compound, symmetry, method, remark, formation energy [eV per atom]
monoclinic gallium germanide (Ga2Ge), "C2/m, No. 12", LDA, doubtful: it includes the strain energy of another functional's geometry, 0.13